Crystal  Space group  Case  Theory  Remark  Surface energy [J/m²]
(110) CaYAuGe surface  F-43m  7.5 Å film  hybrid DFT (HSE06)  doubtful: it includes the strain energy of another functional's geometry  0.81
(11-20) ordered Cd<sub>0.25</sub>Zn<sub>0.75</sub>Te surface  R3m  10.9 Å film  PBEsol+D3  doubtful: it includes the strain energy of another functional's geometry  0.46
(11-20) RbNdO<sub>2</sub> surface  R-3m  3.6 Å film  DFT (r2SCAN)  -  0.68
PbBiO2Cl  Cmcm  (110) surface, 15.3 Å film  PET-MAD-S 1.6+D3(BJ) (machine-learned potential)  -  0.59
CaZrP  P4/nmm  (100) surface, 6.2 Å film  hybrid DFT (HSE06)  doubtful: it includes the strain energy of another functional's geometry  1.26
IrPTe  Pca21  (010) surface, 6.1 Å film  HISS  doubtful: it includes the strain energy of another functional's geometry  0.92
(11-20) CaLaAsSe surface  R3m  10.7 Å film  optB88-vdW  doubtful: it includes the strain energy of another functional's geometry  1.16
(100) Au<sub>9</sub>Sn surface  C2/m  4.7 Å film  SevenNet-l3i5 (machine-learned potential)  -  0.79
(001) ZrIr<sub>2</sub>Si surface  Cmcm  3.4 Å film  PET-MAD-S 1.6 (machine-learned potential)  -  3.05
(110) TaOsSb surface  F-43m  13.1 Å film  r2SCAN+SOC  doubtful: it includes the strain energy of another functional's geometry  2.14
(100) NbW<sub>8</sub> surface  I4/mmm  4.8 Å film  HSE12  doubtful: it includes the strain energy of another functional's geometry  4.93
Be2Zn3Se5  R3m  (11-20) surface, 7.7 Å film  vdW-DF2  doubtful: it includes the strain energy of another functional's geometry  0.29
(010) W<sub>2</sub>Mo<sub>2</sub>Co surface  Cm  4.7 Å film  hybrid DFT (HSE06)  doubtful: it includes the strain energy of another functional's geometry  3.41
(11-20) YLuO<sub>3</sub> surface  R3c  5.7 Å film  DFT-PBEsol  -  1.19
(110) ordered YGa<sub>0.2</sub>Al<sub>0.8</sub> surface  P4/mmm  5.0 Å film  HSE12s  doubtful: it includes the strain energy of another functional's geometry  1.11
Zr3Ta2AlC2  P3m1  (11-20) surface, 7.9 Å film  r2SCAN+SOC  doubtful: it includes the strain energy of another functional's geometry  2.33
(010) CaNiAl surface  Pbcm  7.5 Å film  hybrid DFT (HSE06)  doubtful: it includes the strain energy of another functional's geometry  1.32
K2NiF4-type K2CoF4  I4/mmm  (001) surface, 13.0 Å film  MS-B86bl  doubtful: it includes the strain energy of another functional's geometry  0.10
RuNi2Cu2Al5  P4/mmm  (110) surface, 4.2 Å film  hybrid DFT (HSE06)  doubtful: it includes the strain energy of another functional's geometry  1.68
Rb2CdZn2S4  C2/m  (010) surface, 7.7 Å film  r2SCAN+D4  -  0.62
(11-20) SrCaPtAl surface  R3m  12.9 Å film  MACE-MPA-0 (machine-learned potential)  -  0.61
TaPt  P4/mmm  (110) surface, 17.8 Å film  DFT-PBEsol  -  2.88
(100) Mg<sub>2</sub>CdSe<sub>2</sub>Te surface  Cmc2<sub>1</sub>  6.5 Å film  DFT (r2SCAN)  -  0.48
(110) Zr<sub>4</sub>AuIn<sub>3</sub> surface  P4/mmm  8.8 Å film  r2SCAN+D3(BJ)  -  1.66
SrRu2Ge2  I4/mmm  (101) surface, 11.9 Å film  WC  doubtful: it includes the strain energy of another functional's geometry  1.75
(101) MoCo<sub>3</sub>Al<sub>2</sub> surface  P4/mmm  13.1 Å film  DFT (LDA)  doubtful: it includes the strain energy of another functional's geometry  3.16
HfCuZn  P-62m  (10-10) surface, 5.8 Å film  DFT-PBEsol  -  2.36
(311) YbAl<sub>3</sub> surface  Pm-3m  7.6 Å film  DFT-PBEsol  -  1.48
WRh2Cu  I4/mmm  (100) surface, 7.7 Å film  DFT (r2SCAN)  -  2.83
(10-10) YPd<sub>2</sub>Sn surface  P6<sub>3</sub>/mmc  11.8 Å film  DFT-PBEsol  -  1.61
CuClI  P-1  (010) surface, 11.7 Å film  PET-MAD-S 1.6 (machine-learned potential)  -  0.38
InAl2As3  Pmn21  (100) surface, 8.2 Å film  DFT-PBEsol  -  0.68